First-principles data

| formula | system | functional | remark | result |
|---|---|---|---|---|
| clean m-HfO2(001) | surface Hf atom (bonded to 5 O, and to 2 F of the adsorbate; 0.8 Å below the adsorbate-free surface's top heavy atom) beside intact adsorbed WF6, adsorbed at a surface density of 0.95 × 10¹⁴ per cm² | HSE06 ΔSCF on r2SCAN+rVV10 geometries | its lab check passed, but had no case like this; the surface is metastable, as it has a lower form; at best metastable, as a reacted form is lower; a bond of the surface opens; less sure for a transition metal in a compound | hafnium 4f7/2 core-electron binding energy shift (ΔCEBE) from the same level in the substrate 0.30 eV |
| monoclinic ZrO2(-111) hydroxylated to 4.5 bridged OH groups/nm² | Hf atom (bonded to 4 F, and to 2 O of the surface) of intact adsorbed HfF4, adsorbed at a surface density of 0.75 × 10¹⁴ per cm² | HSE06 ΔSCF on r2SCAN+rVV10 geometries | not checked against measurements; a bond of the surface opens; less sure for a transition metal in a compound | Hf 4f7/2 chemical shift referenced to the hafnium atom bonded to 4 F in the free HfF4 molecule -3.13 eV |
| Ru(0001) with 1 ML of H in fcc sites | Hf atom (in C12H33HfN4, which has no bond to the surface; bonded to 4 N) of reacted Hf(NEtMe)4 (turned into C12H33HfN4 (with H from the slab, with no bond to the surface)), adsorbed at a surface density of 0.63 × 10¹⁴ per cm² | PBEsol ΔSCF on r2SCAN+rVV10 geometries | not checked against measurements; other products may be lower; a charge-transfer final state, so the main line may lie higher; less sure for a transition metal in a compound | core-level Hf 4f7/2 binding-energy shift (relative to Hf bonded to 4 N in gaseous Hf(NEtMe)4, after adding the adsorbate-free surface's work function) 1.08 eV |
| Si3N4(0001) (β phase, NH2: 6.0 nm⁻², NH: 6.0 nm⁻²) | Hf atom (in a molecule with no bond to the surface; bonded to 3 N and 5 C) of intact adsorbed HfCp(NMe2)3, adsorbed at a surface density of 0.67 × 10¹⁴ per cm² | r2SCAN ΔSCF on r2SCAN+rVV10 geometries | not checked against measurements; less sure for a transition metal in a compound | Hf 4f7/2 core-electron binding energy shift (ΔCEBE) from Hf attached to 3 N and 5 C in gaseous (C5H5)Hf[N(CH3)2]3 -0.69 eV; initial-state part of the Hf 4f7/2 shift (relative to Hf bonded to 3 N and 5 C in gaseous HfCp(NMe2)3) 0.00 eV; final-state (screening) part of the Hf 4f7/2 shift (relative to Hf bonded to 3 N and 5 C in gaseous HfCp(NMe2)3) -0.69 eV |